First-principles data

| compound | space group | functional | result | lab value |
|---|---|---|---|---|
| TiMnO4 | P21/c | HSE06 | theoretical minimum vertical band gap 2.159 eV; highest spin magnetic moment among all atomic sites 2.893 μB | - |
| InAlN2 | C2/m | HSE06@PBE | theoretical minimum vertical band gap 3.030 eV | Al0.5In0.5N (alloy, wurtzite, P63mc): optical gap 2.56 eV (film, sputtered on sapphire, degenerate n-type 10^20-10^21 cm-3, Burstein-Moss shifted) |
| cyclododecasulfur (S) | - | GW (G0W0 from r2SCAN) | theoretical minimum vertical band gap 3.856 eV | - |
| ordered Hg0.2Zn0.8S0.6Se0.4 | I-4m2, #119 | HSE06 | theoretical minimum vertical band gap 1.914 eV | - |